- CrZr2Ta3N6 in No. 156, on the lattice of Ta3Mo2CrN6: DFT-PBEsol near-Fermi-level density of states (DOS, window half-width ≈ 0.4 eV) 0.410 states/eV per atom